First-principles data

According to DFT (r2SCAN), Hf2Ta4Pd in I4/mmm has a density of 15.22 g/cm³, an energy above competing phases of 33 meV/atom, a cohesive energy of 7.14 eV/atom and a states at Fermi level of 1.05 per eV per atom.